1. Ba$_{4}$SbTe$_{2}$Br [I4/mmm, no. 139]: SevenNet-l3i5 (machine-learned potential) elastic stiffness constant C$_{44}$ 4.15 GPa, Poisson's ratio (Hill) 0.338, polycrystalline longitudinal elastic wave velocity v$_{l}$ 2.642 km s⁻¹, transverse elastic wave velocity in the polycrystal 1.306 km s⁻¹, θ$_{D}$^el 124.3 K
2. Li2HgPbO4 [I-42m]: SevenNet-0 (machine-learned potential) (remark: doubtful: it relaxed to a cell whose proportions differ from the given one's by over 8%) elastic stiffness constant C$_{44}$ 28.74 GPa, Poisson's ratio (Hill) 0.341, polycrystalline longitudinal elastic wave velocity v$_{l}$ 3.423 km s⁻¹, transverse elastic wave velocity in the polycrystal 1.680 km s⁻¹, θ$_{D}$^el 230.8 K
3. Zn$_{4}$HgSTe$_{4}$ [R3m, no. 160]: MACE-MPA-0 (machine-learned potential) elastic stiffness constant C$_{44}$ 16.50 GPa, Poisson's ratio (Hill) 0.321, polycrystalline longitudinal elastic wave velocity v$_{l}$ 3.469 km s⁻¹, transverse elastic wave velocity in the polycrystal 1.782 km s⁻¹, θ$_{D}$^el 192.9 K
4. MgSc$_{2}$O$_{4}$ [R3m, no. 160]: PET-OMat-S (machine-learned potential) elastic stiffness constant C$_{44}$ 42.06 GPa, Poisson's ratio (Hill) 0.331, polycrystalline longitudinal elastic wave velocity v$_{l}$ 7.864 km s⁻¹, transverse elastic wave velocity in the polycrystal 3.955 km s⁻¹, θ$_{D}$^el 574.2 K
5. L10 NiPd: HSE06 elastic stiffness constant C$_{44}$ 120.5 GPa, largest single-site spin moment (m$_{max}$) 1.333 μ_B
6. SrAg$_{5}$Zn [I$\bar{4}$m2, no. 119]: SevenNet-l3i5 (machine-learned potential) elastic stiffness constant C$_{44}$ 15.02 GPa, Poisson's ratio (Hill) 0.404
7. LaAgN [P4/nmm, no. 129]: PET-MAD-S 1.6 (machine-learned potential) elastic stiffness constant C$_{44}$ 40.16 GPa, Poisson's ratio (Hill) 0.269, polycrystalline longitudinal elastic wave velocity v$_{l}$ 4.459 km s⁻¹, transverse elastic wave velocity in the polycrystal 2.508 km s⁻¹, θ$_{D}$^el 314.4 K
8. HfRh$_{2}$Cu [Fm$\bar{3}$m, no. 225]: HSE06 elastic stiffness constant C$_{44}$ 99.61 GPa, Poisson's ratio (Hill) 0.347